Simulation summary

formula	system	theory	shortest interfacial Mo-As bond, adsorbate Mo to substrate As [Å]	shortest interfacial O-Ga bond, adsorbate O to substrate Ga [Å]	maximum change in Mo–Cl bond length upon adsorption [Å]	maximum change in Mo–O bond length upon adsorption [Å]
MoO2Cl2 adsorbed on bare GaAs(110)	coverage 0.74 per nm², intact	r²SCAN+rVV10	2.74	2.14	0.096	0.056